Calculated properties

## Mn2Ge (P63/mmc)
time-dependent r²SCAN results
main peak position of the TDDFT energy-loss function: 19.2 eV

## BaCu9Ge4 (I4/mcm)
r2SCAN results
formation energy from the elements: -0.16 eV per atom

## Li3Cr2VO6 (C2/m)
r²SCAN+U results
theoretical energy band gap: 1.36 eV

## Cs₄FeMo₃O₁₂ (Cc)
r²SCAN+U, with HSE06's ε∞ results
maximum thickness-mode coupling k_t² for longitudinal bulk acoustic waves: 0.8 %
max. harvester FoM e31,f²/ε: 1.0 GPa

## Ag2CrO2 (P-3m1)
r2SCAN results
modulus of rigidity (G): 44 GPa
tensile modulus: 119 GPa

## shirokshinite (KNaMg₂Si₄O₁₀F₂)
PBEsol results
remark: without LO-TO splitting
highest Γ-point phonon frequency: 1118 cm^-1

## YTeBr (Pmmn)
r²SCAN+rVV10 results
bulk elastic modulus: 24 GPa

## Ca₂Pd₂In (C2/c)
r2SCAN results
formation energy from the elements: -0.77 eV per atom